GGA-PBE predicts that a 2D form of Au1 H1 O2 (ε$_{xx}$ = +1.5%, other strain components zero, x ∥ shortest lattice vector) has a thickness t measured between outermost atomic centres of 1.093 angstrom, a shortest H nearest-neighbour distance of 1.068 angstrom and a longest H bond length in the first coordination shell of 1.068 angstrom.
GGA-PBEsol predicts that a 2D form of Cu1 O1 (at the lattice parameters of SnO) (remark: doubtful) has a thickness t measured between outermost atomic centres of 0.626 angstrom.
PBE+D3(BJ) predicts that a 2D form of In6 S1 Se4 W1 (remark: doubtful: a label or description may not fit the structure that was computed) has a thickness t measured between outermost atomic centres of 12.42 angstrom.
GGA-PBE gives a 2D form of Au1 Cl1 (at the lattice parameters of AuBr) a thickness t measured between outermost atomic centres of 3.650 angstrom.